Calculations on an ordered monolayer of the amine C4H11N (R-NH2 → RNH2*, R = butyl) on pristine m-HfO2(001) (molecules packed at 2.53 per nm², 2 to a cell) with r2SCAN+rVV10 on rev-vdW-DF2 geometries (remark: this kind of calculation missed its lab check; such changes were mostly too negative; includes a rearrangement of the surface) yield a vacuum level shift ΔE_vac on coating, excluding band bending of -1.89 eV.
Calculations on an ordered monolayer of the phosphonic acid C2H7O3P (R-PO(OH)2 → RPO3H* + ½ H2, R = ethyl) on bare Cu(111) (4.55 molecules per nm², 1 per cell) with r2SCAN+rVV10 on rev-vdW-DF2 geometries (remark: this kind of calculation missed its lab check; such changes were mostly too negative) yield a work function difference (coated minus uncoated) of -1.19 eV.
Calculations on an ordered monolayer of the sulfonic acid C18H38O3S (R-SO3H → RSO3* + ½ H2, R = octadecyl) on bare Mo(110) surface (molecules packed at 4.09 per nm², 2 to a cell) with rev-vdW-DF2 (remark: this kind of calculation missed its lab check; such changes were mostly too negative) yield a work function difference (coated minus uncoated) of -2.92 eV.
With BEEF-vdW on rev-vdW-DF2 geometries, we obtain for an ordered monolayer of the carboxylic acid C12H22O2 (R-COOH → RCOO* + H*, R = undec-10-enyl, H* on a surface anion) on bare α-Al2O3(0001) (3.41 molecules per nm², 2 per cell) (remark: this kind of calculation missed its lab check; such changes were mostly too negative) a vacuum level shift ΔE_vac on coating, excluding band bending of -0.50 eV.